r²SCAN gives substitutional Mo on the Ir site at the Σ3 (111)[1-10] symmetric tilt grain boundary of CsCl-type IrAl (solute at the Ir site with the most free volume, 1 atom per 0.62 nm²) (remark: not checked against measurements) a segregation energy from substitutional solution in the IrAl bulk (negative when the solute is bound) of 0.94 eV.